With SevenNet-l3i5 (machine-learned potential), we obtain for the (112̄0) surface plane of AgGe₂La₂Pd in P6̄m2 (film thickness 8.8 Å) a surface energy of 1.02 J/m².

Calculations on the (100) surface plane of Al₂GaInP₄ in I4̄2m (film thickness 5.6 Å) with PBEsol yield a surface energy of 1.03 J/m².

Calculations on the (11-20) surface of Sc2SbS in R3m (3.7 Å film) with HSEsol (remark: doubtful: it includes the strain energy of another functional's geometry) yield a surface energy of 0.85 J/m².

Calculations on the (010) surface plane of aluminum telluride in Cc (film thickness 19.0 Å) with LDA (remark: doubtful: it includes the strain energy of another functional's geometry) yield a surface energy of 0.45 J/m².

Calculations on the (10-10) surface of In2S3 in R-3c (3.8 Å film) with PBEsol yield a surface energy of 0.24 J/m².

With PBEsol, we obtain for the (10-10) surface of Ti3Ir2Zn3 in P-62m (18.1 Å film) a surface energy of 2.41 J/m².

With HSE06, we obtain for the (001) surface plane of Cs₂H₂Pd in Pnnm (film thickness 8.1 Å) a surface energy of 0.17 J/m².

Calculations on the (010) surface plane of Bi₃Ni in Pnma (film thickness 8.2 Å) with MACE-MPA-0 (machine-learned potential) yield a surface energy of 0.45 J/m².

With r2SCAN+SOC, we obtain for the (101̄0) surface plane of Ag₃Au₂Y₃ in P6̄2m (film thickness 19.1 Å) (remark: doubtful: it includes the strain energy of another functional's geometry) a surface energy of 1.43 J/m².

Calculations on the (010) surface plane of Ga₃Ge₂PtSc₂Y in Amm2 (film thickness 11.9 Å) with SevenNet-0 (machine-learned potential) yield a surface energy of 0.95 J/m².

Calculations on the (100) surface plane of ClCuIO₂Sr₂ in I4mm (film thickness 4.0 Å) with HSE06 (remark: doubtful: it includes the strain energy of another functional's geometry) yield a surface energy of 0.59 J/m².

With r2SCAN, we obtain for the (112̄0) surface plane of PdRh in P3m1 (film thickness 5.4 Å) a surface energy of 2.16 J/m².

With vdW-DF2, we obtain for the (110) surface of Ta3W2Ru in P4/mmm (9.0 Å film) (remark: doubtful: it includes the strain energy of another functional's geometry) a surface energy of 2.32 J/m².

Calculations on the (001) surface plane of beryllium diphosphide in C2/c (film thickness 3.7 Å) with PBEsol yield a surface energy of 1.46 J/m².

With HSE12, we obtain for the (100) surface of LaNbMnGe2 in I-4m2 (4.0 Å film) (remark: doubtful: it includes the strain energy of another functional's geometry) a surface energy of 1.69 J/m².

Calculations on the (110) surface of RhNi3Al4 in P4/mmm (6.1 Å film) with HSE06 (remark: doubtful: it includes the strain energy of another functional's geometry) yield a surface energy of 1.83 J/m².